- Ga3PAs2 (space group Cc): GFN1-xTB (tight binding) energy relative to the ordered Cm structure -1.069 meV atom⁻¹